crystal; space group; case; method; remark; result
Ta7NbN8; C2; -; hybrid DFT (HSE06); -; computed gap between filled and empty levels 0.000 eV
Cu6AlGe; P4/mmm; -; vdW-DF3-opt2; doubtful: it includes the strain energy of another functional's geometry; energy of mixing from Cu3Ge and Cu3Al in the Pm-3m structure 5.416 meV/atom
BaPd3Ga4; P4/mmm; substitutional Al impurity at the Ga site (AlGa), site fraction 1/16; DFT (PBEsol); -; substitution energy -0.2 eV
Fe4AsPO11; P1; -; PBEsol+DMFT; not the ground state; computed band gap 3.9 eV